We ran r2SCAN on tetragonal CoNi₂Al₃ (P4/mmm, no. 123) and found that its net magnetic moment μ is 0.15 μB per atom.

When Rb3GeF7 (R-3m) is calculated with r2SCAN, the energy above the hull (EAH) is 26 meV/atom, the cohesive energy per atom is 4.07 eV per atom and the density is 3.80 g/cm³.

When tetragonal K₄US₅ (I4, no. 79) is calculated with r2SCAN+rVV10, the mh* (ab plane) is 6.7 mₑ and the m*h,∥c is 7.0 mₑ.

When hexagonal BaMnSi₃O₉ (P-6c2, no. 188) is calculated with r2SCAN+U, the bulk/shear modulus ratio is 1.92, the longitudinal sound velocity is 7.56 km s⁻¹, the transverse sound velocity is 4.19 km s⁻¹, the vm is 4.67 km s⁻¹, the Debye temperature θD is 592 K and the minimum lattice thermal conductivity is 1.6 W/(m K).